crystal & symmetry & case & theory & remark & result \\
\hline
diamond cubic silicon & No. 227 & Se$_{Si}$–Te$_{Si}$ pair, lowest-energy configuration for each charge state & hybrid DFT (HSE06) & - & lowest principal elastic dipole moment at charge 0 (positive sign: defect expands the lattice) 8.5 eV; second-largest principal component of the elastic dipole tensor for charge state 0 (positive if the defect expands the lattice) 8.5 eV; largest principal value of the elastic dipole tensor in charge state 0 (positive for lattice expansion) 10.9 eV \\
alpha-quartz silicon dioxide & - & Al$_{Si}$–K$_{i}$ pair, lowest-energy configuration for each charge state & DD-r2SCAN & the supercell may bias an open shell's anisotropy; depends on the cell's size; not checked against measurements & lowest eigenvalue of the elastic dipole tensor in charge state +1, with the Fermi level at the VBM (positive for lattice expansion) 2.4 eV; middle eigenvalue of the elastic dipole tensor, charge state +1, E$_F$ at the valence band maximum (positive for lattice expansion) 9.8 eV; highest principal component of the elastic dipole tensor, P$_{max}$ (charge state +1, Fermi level at the valence band maximum, positive for expansion of the host) 16.8 eV \\
nickel & No. 225 & Ag$_{Ni}$–v$_{Ni}$ pair, lowest-energy structure on the migration pathway & DFT (PBEsol) & the same calculation in RPBE missed its lab check & algebraically smallest eigenvalue of P$_{ij}$, the elastic dipole tensor (positive if the crystal expands) 1.0 eV; intermediate eigenvalue of the elastic dipole tensor (positive for lattice expansion) 4.4 eV; largest principal value of the elastic dipole tensor (positive for lattice expansion) 5.1 eV \\
4H-silicon carbide & No. 186 & Mg$_{Si}$–H$_{i}$ pair, lowest-energy configuration for each charge state & hybrid DFT (HSE06) & not checked against measurements & lowest principal elastic dipole moment at charge 0 (positive sign: defect expands the lattice) 9.8 eV; second-largest principal component of the elastic dipole tensor for charge state 0 (positive if the defect expands the lattice) 14.1 eV; largest principal value of the elastic dipole tensor in charge state 0 (positive for lattice expansion) 18.8 eV \\
CuAu-I ordered InGaAs2 & P-4m2 & Hf on Ga's site, an ordered alloy, in its lowest form at each charge & DD-r2SCAN & not checked against measurements & lowest eigenvalue of the elastic dipole tensor in charge state +1, with the Fermi level at the VBM (positive for lattice expansion) 2.6 eV; middle eigenvalue of the elastic dipole tensor, charge state +1, E$_F$ at the valence band maximum (positive for lattice expansion) 6.7 eV; highest principal component of the elastic dipole tensor, P$_{max}$ (charge state +1, Fermi level at the valence band maximum, positive for expansion of the host) 6.7 eV \\
wurtzite aluminum nitride & No. 186 & O$_{N}$–Zr$_{Al}$ pair, lowest-energy configuration for each charge state & DD-r2SCAN & not checked against measurements & lowest eigenvalue of the elastic dipole tensor in charge state +1, with the Fermi level at the VBM (positive for lattice expansion) 10.4 eV; middle eigenvalue of the elastic dipole tensor, charge state +1, E$_F$ at the valence band maximum (positive for lattice expansion) 10.5 eV; highest principal component of the elastic dipole tensor, P$_{max}$ (charge state +1, Fermi level at the valence band maximum, positive for expansion of the host) 12.8 eV \\
cubic Y2O3 & Ia-3 & Al on Y's site next to Zr on Y's site, in its lowest form at each charge & hybrid DFT (HSE06) & the supercell may bias an open shell's anisotropy; not checked against measurements & lowest eigenvalue of the elastic dipole tensor in charge state +2, with the Fermi level at the VBM (positive for lattice expansion) -18.6 eV; middle eigenvalue of the elastic dipole tensor, charge state +2, E$_F$ at the valence band maximum (positive for lattice expansion) -16.7 eV; highest principal component of the elastic dipole tensor, P$_{max}$ (charge state +2, Fermi level at the valence band maximum, positive for expansion of the host) -14.6 eV \\
hafnium orthosilicate & No. 141 & F$_{O}$–La$_{Hf}$ pair, lowest-energy configuration for each charge state & HSEsol & not checked against measurements & lowest principal elastic dipole moment at charge 0 (positive sign: defect expands the lattice) 23.8 eV; second-largest principal component of the elastic dipole tensor for charge state 0 (positive if the defect expands the lattice) 25.5 eV; largest principal value of the elastic dipole tensor in charge state 0 (positive for lattice expansion) 28.2 eV \\
monoclinic HfO2 & P21/c & S on O's site next to interstitial O, in its lowest form at each charge & DFT (r2SCAN) & not checked against measurements & lowest eigenvalue of the elastic dipole tensor in charge state -2, with the Fermi level at the VBM (positive for lattice expansion) 4.6 eV; middle eigenvalue of the elastic dipole tensor, charge state -2, E$_F$ at the valence band maximum (positive for lattice expansion) 14.5 eV; highest principal component of the elastic dipole tensor, P$_{max}$ (charge state -2, Fermi level at the valence band maximum, positive for expansion of the host) 25.1 eV \\
ZB gallium(III) arsenide & - & Pt$_{i}$, lowest-energy configuration for each charge state & DD-r2SCAN & - & lowest principal elastic dipole moment at charge 0 (positive sign: defect expands the lattice) 7.9 eV; second-largest principal component of the elastic dipole tensor for charge state 0 (positive if the defect expands the lattice) 7.9 eV; largest principal value of the elastic dipole tensor in charge state 0 (positive for lattice expansion) 8.2 eV \\
HfZrO4 & Pc & Sc on Hf's site next to a vacancy of O, an ordered alloy, in its lowest form at each charge & DD-r2SCAN & not checked against measurements & lowest eigenvalue of the elastic dipole tensor in charge state +1, with the Fermi level at the VBM (positive for lattice expansion) -5.3 eV; middle eigenvalue of the elastic dipole tensor, charge state +1, E$_F$ at the valence band maximum (positive for lattice expansion) 2.4 eV; highest principal component of the elastic dipole tensor, P$_{max}$ (charge state +1, Fermi level at the valence band maximum, positive for expansion of the host) 4.6 eV \\
zinc-blende boron nitride & - & Hf$_{i}$, lowest-energy structure on the migration pathway & DFT (r2SCAN) & not checked against measurements & lowest eigenvalue of the elastic dipole tensor in charge state +4, with the Fermi level at the VBM (positive for lattice expansion) 59.4 eV; middle eigenvalue of the elastic dipole tensor, charge state +4, E$_F$ at the valence band maximum (positive for lattice expansion) 61.5 eV; highest principal component of the elastic dipole tensor, P$_{max}$ (charge state +4, Fermi level at the valence band maximum, positive for expansion of the host) 61.5 eV \\
monoclinic zirconium dioxide & - & Ti$_{Zr}$–v$_{O}$ pair, lowest-energy configuration for each charge state & DD-r2SCAN & not checked against measurements & lowest eigenvalue of the elastic dipole tensor in charge state +2, with the Fermi level at the VBM (positive for lattice expansion) -15.2 eV; middle eigenvalue of the elastic dipole tensor, charge state +2, E$_F$ at the valence band maximum (positive for lattice expansion) -5.3 eV; highest principal component of the elastic dipole tensor, P$_{max}$ (charge state +2, Fermi level at the valence band maximum, positive for expansion of the host) -1.4 eV \\
c-indium(III) oxide & - & Mo$_{In}$–O$_{i}$ pair, lowest-energy configuration for each charge state & hybrid DFT (HSE06) & not checked against measurements & lowest eigenvalue of the elastic dipole tensor in charge state +3, with the Fermi level at the VBM (positive for lattice expansion) 4.2 eV; middle eigenvalue of the elastic dipole tensor, charge state +3, E$_F$ at the valence band maximum (positive for lattice expansion) 7.3 eV; highest principal component of the elastic dipole tensor, P$_{max}$ (charge state +3, Fermi level at the valence band maximum, positive for expansion of the host) 10.7 eV \\
theta-aluminum oxide & No. 12 & Hf$_{Al}$–Mg$_{Al}$ pair, lowest-energy configuration for each charge state & HSEsol & the supercell may bias an open shell's anisotropy; not checked against measurements & lowest eigenvalue of the elastic dipole tensor in charge state +1, with the Fermi level at the VBM (positive for lattice expansion) 16.9 eV; middle eigenvalue of the elastic dipole tensor, charge state +1, E$_F$ at the valence band maximum (positive for lattice expansion) 22.8 eV; highest principal component of the elastic dipole tensor, P$_{max}$ (charge state +1, Fermi level at the valence band maximum, positive for expansion of the host) 24.9 eV \\
bromellite (beryllia) & - & Ca$_{Be}$–v$_{Be}$ pair, lowest-energy structure on the migration pathway & DFT (r2SCAN) & a rival form or path lies close; not checked against measurements & lowest eigenvalue of the elastic dipole tensor in charge state -2, with the Fermi level at the VBM (positive for lattice expansion) 15.6 eV; middle eigenvalue of the elastic dipole tensor, charge state -2, E$_F$ at the valence band maximum (positive for lattice expansion) 30.4 eV; highest principal component of the elastic dipole tensor, P$_{max}$ (charge state -2, Fermi level at the valence band maximum, positive for expansion of the host) 37.1 eV \\